Calculated properties

crystal; space group; system; theory; remark; result
zinc-blende GeSi; F-43m; Ir on Si's site, ordered model, charge +1, no free-carrier scattering, 1e20 defects/cm³; HSE06 (partly with r2SCAN force constants) + T-matrix and Boltzmann transport; "the same calculation in r2SCAN missed its lab check on dopants that give free carriers; from a small supercell, whose images affect the defect strongly; the real, disordered material conducts heat much less well"; "κL (300 K, defect mass perturbation only) 44.0 W m⁻¹ K⁻¹; LTC at room temperature with the defect modelled solely by changes in interatomic force constants 91.3 W m⁻¹ K⁻¹"
Si–Si cleavage step in silicon wet etching by aqueous HF₂⁻ with NH₄⁺ (cluster model SiH₂(OH)-SiH₃); -; 3 further explicit waters, etchant at 1 mol/L, its parts already together, associative path; r2SCAN-D4/SMD//B3LYP-D4; "this method missed its lab check; rough, as its top isn't a saddle"; "activation free energy at 25 °C (largest rise from the reactants or any earlier minimum) 70.9 kJ mol⁻¹; log10 of the per-bond transition state theory rate in s⁻¹ at 25 °C with 1 M preformed etchant complex 0.4"
gas-phase ion-pair formation e⁻ + BMe2(hfac) → BMe2⁺ + hfac⁻ + e⁻; -; hfac: hexafluoroacetylacetonato; r2SCAN-D4//ωB97X-D3(BJ); not checked against measurements; thermochemical threshold at 0 K 7.50 eV
outward diffusion of O at the Mo/Si-terminated tetragonal MoSi₂(110) surface; -; 1.9 O atoms/nm², from its most stable site 2.15 to 4.3 Å deep to that up to 2.15 Å deep; BEEF-vdW + harmonic transition-state theory on rescaled rev-vdW-DF2 geometries and vibrations; not checked against measurements; "log10 k (k in s⁻¹) at 200 °C 5.0; log10 k (k in s⁻¹) at 300 °C 6.5; log10 k (k in s⁻¹) at 400 °C 7.5"
hexafluorobutadiene adsorbed on GaN(0001), with NH2 on three in four of the top Ga atoms and NH3 on the rest; -; coverage 0.95 per nm², intact; r2SCAN+rVV10; "the slab has an unscreened polarization field; at best metastable, as a reacted form is lower in r2SCAN+rVV10"; "net QTAIM charge of the adsorbate -0.05 e; adsorption-induced vacuum level shift 0.06 eV"
Ga-Zn-O in the amorphous phase (Ga:Zn at. ratio 5:1); -; "O atom (bonded to 3 Ga; 3.27 Å from the defect) at an O vacancy holding one H (charge -1; as H on metal; the missing O was bonded to 2 Ga and 1 Zn; nearest metals Ga at 1.4 Å, Ga at 1.8 Å, Zn at 2.8 Å, Ga at 3.2 Å and Ga at 3.3 Å)"; LAK on r2SCAN geometries; "such values missed their lab check; a learned potential made the glass; metals trap two of the electrons"; ¹⁷O C_Q 4.27 MHz
OH-terminated β-Ga₂O₃(010) with 5.8 terminal and 5.8 bridging hydroxyls per nm²; -; "O atom (in HO2; bonded to H and O) of the adsorbed product of the step OH* + H2O2 → OOH* + H2O, coverage 0.73 per nm²"; HSE06 ΔSCF on r2SCAN+rVV10 geometries; "its lab check passed, but had no case like this; the product may have lower forms; less sure, as electrons probably drifted into a level that the hole pulls down"; "O 1s binding energy (referenced to the vacuum level of the adsorbate-free surface, calibrated to one measured line) 538.81 eV; O 1s core-level shift with respect to the substrate line 3.06 eV"
gas-phase dissociation Fe(CO)3(py)⁺ → Fe(CO)2(py) + CO⁺; -; py: pyridine; ωB97M-V//ωB97X-D3(BJ); "not checked against measurements; a ground state's spin is unsure; spin-contaminated"; D(0 K) 9.71 eV
CoSi2; Fm-3m; Sc migration by the vacancy mechanism, starting from Sc on Co's site and a vacancy of Co, whose lowest pair has Sc moved to Si's site, rich limits set by the pure elements or spontaneous vacancies, ignoring other compounds; r2SCAN; "this method missed its lab check; diffusion in real samples may be far faster"; "diffusion activation energy at the equilibrium vacancy concentration under Co-rich conditions 2.92 eV; diffusion activation energy at the equilibrium vacancy concentration under Si-rich conditions 1.69 eV"
non-crystalline HfO₂ on top of a single MoS₂ monolayer; -; "Mo atom (bonded to 5 S at 2.35 to 2.40 Å; 2.4 Å from the defect's centre; 3.0 Å into the monolayer MoS2 from the other interface) at an S vacancy (charge -1; spin moment 1 μB; 1.5 Å into the monolayer MoS2 from the interface) in a stack"; HSE06 ΔSCF on HSE06+D3(BJ) geometries; "atoms' shifts narrowly missed their lab check; one small model of the interface; the mean of any spin-split line"; XPS binding-energy shift of Mo 3d from the same atom's defect-free value -0.87 eV
ordered Mg₀.₅Zn₀.₅Se; P4̄m2; Mo incorporated on the Mg sublattice (Mo_Mg), an ordered alloy; HSE06; -; "most positive thermodynamically stable charge state 2 e; lowest charge state that is stable -1 e"
tetragonal (P42/nmc) HfO₂:Sc,H with Sc at a cation-site fraction of 6.25% and H at an anion-site fraction of 3.12%; -; stress-free, one quasi-random Hf30Sc2O62H2 cell; HSE06; "the same calculation in r2SCAN+rVV10 missed its lab check; the cell is held, and may deform if free"; "mean static dielectric constant at fixed strain 53.6; lowest principal low-frequency permittivity at constant strain, electronic plus ionic 18.2; intermediate principal component of the static permittivity tensor (clamped) 60.8; maximum principal value of the clamped static dielectric tensor (constant strain) 81.7"
gaseous MgPhCl⁻; -; doublet, anion of: chloro(phenyl)magnesium; ωB97X-D3(BJ); -; vibrational zero-point energy 2.475 eV
gas-phase dissociative ionization e⁻ + CoCp(CO)(CNMe) → CoCp(CO)⁺ + CNMe + 2 e⁻; -; CNMe: methyl isocyanide; ωB97M-V//ωB97X-D3(BJ); "not checked against measurements; the double hybrid and the other functionals disagree; a ground state's spin is unsure"; thermochemical threshold at 0 K 8.34 eV
zinc blende indium(III) phosphide; -; interstitial Cu (Cuᵢ), charge +1, no free-carrier scattering, 1e20 defects/cm³; HSE06 (partly with r2SCAN force constants) + T-matrix and Boltzmann transport; "the same calculation in r2SCAN missed its lab check on dopants that give free carriers; the defect's scattering is probably a little low; rough, as it relaxed to another structure than r2SCAN's; that move may be an artifact of one k-point"; "κL (300 K, boundary MFP 20 nm) 3.92 W m⁻¹ K⁻¹; κL (300 K, boundary MFP 100 nm) 8.68 W m⁻¹ K⁻¹; κL (300 K, boundary MFP 1000 nm) 16.9 W m⁻¹ K⁻¹"
AlMe2(OiPr) adsorbed on W(110), with half a layer of O in threefold hollows (2×1); -; coverage 0.88 per nm², intact; r2SCAN+rVV10; "not checked against measurements; counts from the monomer, though the vapour can be largely dimers; at best metastable, as a reacted form is lower in r2SCAN+rVV10"; adsorption energy (negative if bound) -2.44 eV
Br adsorbed on clean Ru(101̄0), coverage 17.4 nm⁻²; -; 0.92 nm² cell; r2SCAN+rVV10; "a lower structure may exist; a rebuilt layer, which a real surface needn't reach; its electronic state is in doubt; r2SCAN+rVV10's magnetism here may be an artefact"; "q_Ru from Bader analysis before modification, averaged over surface Ru that will bond to 1 added Br -0.03 e; mean QTAIM (Bader) atomic charge of surface Ru in the modified surface, 1 added Br attached 0.13 e; average backbond length to Ru before the modification for surface Ru bound to 1 of the added Br (intact backbonds only) 2.645 Å; average backbond length to Ru after the modification for surface Ru bound to 1 of the added Br (intact backbonds only) 2.642 Å"
gas-phase dissociative ionization e⁻ + W(CO)4(PMe3) → W(CO)3(PMe3)⁺ + CO + 2 e⁻; -; -; PBE0-D3(BJ)//ωB97X-D3(BJ); not checked against measurements; thermochemical threshold at 0 K 9.21 eV
oxygen vacancy with added hydrogen near the interface between SiO₂ and (001) silicon; -; 0.5 Å into the amorphous SiO2 from interface 1; HSE06; "one site in one model; one charge is only metastable; the passivant doesn't stay bonded at the defect; its rebonding leaves an atom further out short of a bond; this method missed its lab check"; "ε(+3/+2) − E_VBM, Si -0.03 eV; ε(+3/+1) − E_VBM, Si -1.47 eV; ε(+2/+1) − E_VBM, Si -2.90 eV"
tantalum monocarbide (TaC); Fm3̄m; Ga diffusing interstitially; r2SCAN; -; "q_Bader(Ga) at the transition state 0.70 e; m_Ga at the TS 0 μB; relaxation volume ΔV_rel at the transition state 22.3 Å³; shortest Ga–C separation in the transition-state geometry 1.82 Å; shortest Ga–Ta separation in the transition-state geometry 2.23 Å"
complex between the products HfBrF₃ and HF of the gas-phase HfF₄ + HBr protolysis; -; singlet; PW6B95-D3(BJ)//ωB97X-D3(BJ); not checked against measurements; H_rel (298 K, separated reactants as zero) -12.7 kJ mol⁻¹
ordered In₀.₅Ga₀.₅As; -; primary Ga recoil, CuAu-ordered zinc blende structure, bonded to 4 As, 144-atom cell at 0 K, kicked along [-0.41 -1 -0.02], 41° from pointing at a bonded neighbour, on a line that passes 1.3 Å from the As atom 4.7 Å ahead, one trajectory after a recoil of 24.8 eV; RPBE on r2SCAN geometries; not checked against measurements; stored defect energy after relaxation 4.29 eV
In-Zn-O in the amorphous phase (In:Zn at. ratio 2:1); -; "Zn atom (bonded to 4 O; 2.43 Å from the defect) at an O vacancy holding two H (charge +2; as one H on metal and a hydroxyl; the missing O was bonded to 4 In; nearest metals In at 2.1 Å, In at 2.3 Å, In at 2.3 Å, In at 2.7 Å and Zn at 3.7 Å)"; LAK on r2SCAN geometries; "such values missed their lab check; a learned potential made the glass"; ⁶⁷Zn quadrupole coupling constant (C_Q) -17.2 MHz
bixbyite yttrium(III) oxide; -; Si incorporated on the Y sublattice (Si_Y), on the Y site with 6 O neighbours at a mean 2.28 Å, net spin 1 μB at charge 0 and 0 μB at charge -1, in a metastable form at charge 0; HSE06; "it has rearranged away from the named sites; one charge is never the lowest (negative U); the host also self-traps holes; from an extrapolated curve; such barriers missed their lab check, and real ones can be far lower"; classical hole trapping barrier from configuration-coordinate potential energy curves, defect charge -1 before capture 1.13 eV